Calculated properties

MgZrCo2 in Fm-3m | PET-OMat-S (machine-learned potential) | volume 15 Å³/atom
Ti₃Cu₄Ge₂ in P6̄2m, (101̄0) face, d_slab = 21.2 Å | r²SCAN+rVV10 (remark: doubtful: it includes the strain energy of another functional's geometry) | surface energy 2.3 J/m2
Al₂BiSbO₈ in Cmmm, (100) face, d_slab = 9.6 Å | r²SCAN+rVV10 | computed band gap 0.0 eV
RbK₃Na₂As₂ in P3m1, (112̄0) face, d_slab = 5.3 Å | DFT (PBEsol) | electron affinity 2.1 eV